{"formula": "tetragonal Cu2AuZn2", "sg": "P4/mbm, no. 127", "xc": "r2SCAN", "Fermi-level DOS including spin-orbit effects [per eV per atom]": 0.25}